DFT results

CaSbO2I (space group P21/m)
functional: r2SCAN+rVV10
magnetic moment per atom: 0.00 Bohr magnetons per atom